DFT results

Ni5Si2 in Cccm by r²SCAN → volume per atom 10.8 A^3/atom
Sc6O5 in C2/m by HSE06 → average DOS within approximately ±0.4 eV of the Fermi level 0.394 states/eV per atom
TaNbV₂O₁₀ in #1, neutral vanadium-site vacancy (5-fold site), 28-atom cell by SOGGA (remark: doubtful) → calculated largest eigenvalue gap in the neighborhood of the Fermi level 1.375 eV, calculated highest occupied to lowest unoccupied eigenvalue gap 0.378 eV
InGaAsSb in #8, (0 1 0) facet, 6.5 Å film by sX-LDA → calculated band gap 0.54 eV
LaAuOS in #67, neutral gold-site vacancy, 32-atom cell, from the pure elements by LDA (remark: doubtful: it includes the strain energy of another functional's geometry) → defect formation energy 0.98 eV
KLi₂As in #59, (1 0 0) facet, 8.9 Å film by LDA → specific surface energy 0.66 J/m²
Sc3CoZn2 in P4/mmm, neutral Sc vacancy (next to 4 Co, 6 Sc and 4 Zn), 24-atom cell by r²SCAN → average nearest-neighbor outward relaxation at the defect site -0.095 Å, maximum displacement of a host atom from its unrelaxed position 0.610 Å
TiNbWRu in #47 by HSEsol → average DOS within approximately ±0.4 eV of the Fermi level 0.506 states/eV per atom
HfZrN₂ in #59 by PBEsol (remark: without LO-TO splitting) → maximum zone-center phonon frequency (no LO-TO splitting) 537 cm-1
A15 Mo3Ge in Pm-3n, V substituting for Mo, 1 in 24 by r2SCAN+SOC (remark: doubtful: it includes the strain energy of another functional's geometry) → ΔE_sub -0.65 eV
Cs₄KLiFe₂F₁₂ in #166, manganese-for-iron substitution, 1 in 4 by DSH (remark: doubtful) → calculated largest eigenvalue gap in the neighborhood of the Fermi level 8.914 eV
TiAl3-type Pd3In in I4/mmm by HSE12s → average DOS within approximately ±0.4 eV of the Fermi level 0.276 states/eV per atom
FeB-type titanium monosilicide, antimony-for-titanium substitution, 1 in 16 by HSE06 → average DOS within approximately ±0.4 eV of the Fermi level 0.332 states/eV per atom
Hf₂TiMoN₂ in #38, (0 1 0) facet, 7.5 Å film by r2SCAN+D3(BJ)-ATM+SOC → vacuum work function 3.80 eV
HgZn₄SeTe₄ in #8, (0 1 0) facet, 8.6 Å film by HSE06 → average nearest-neighbour interatomic distance 2.562 Å, film thickness measured between the outermost atomic centers 7.151 Å, minimum atomic pair distance r_min 2.409 Å
Nb₃WV₂C₆ in #6, neutral niobium-site vacancy (site 3 of 3), 24-atom cell, from the pure elements by MACE-MPA-0 (machine-learned potential) → defect formation energy 4.09 eV